DFT results

At the BEEF-vdW level, Cd4Al3GaBi4Te4 in R3m (remark: doubtful: it includes the strain energy of another functional's geometry) shows a mixing energy relative to CdGaBiTe and CdAlBiTe in the R3m structure of 0.437 meV/atom. According to BEEF-vdW, Cd4AlGa3Bi4Te4 in R3m (remark: doubtful: it includes the strain energy of another functional's geometry) has a mixing energy relative to CdGaBiTe and CdAlBiTe in the R3m structure of 0.608 meV/atom.